formula; case; method; remark; a_iso(¹¹⁵In) [MHz]; smallest-magnitude principal value of the ¹¹⁵In hyperfine tensor [MHz]; second-strongest principal hyperfine coupling to the indium-115 nucleus [MHz]; principal hyperfine parameter Aii of ¹¹⁵In (largest in magnitude) [MHz]
InGaZnO4 quenched into the amorphous state at 3 K ps⁻¹; "In atom (neighbours O at 2.05, 2.13, 2.14, 2.17 and 2.41 Å; nearest metal Ga at 3.05 Å; 3.35 Å from the defect) at interstitial H (charge 0; as H on metal; nearest metals Zn at 1.8 Å, Ga at 2.7 Å, Zn at 2.8 Å, Ga at 3.1 Å and Ga at 3.2 Å)"; DFT (r2SCAN); "a learned potential made the glass; this method's Ga and In couplings were 30 to 70% too small in two measured radicals; the isotropic part lacks core polarization; this form is never the stable one in HSE06"; -17.6; -17.0; -17.6; -18.1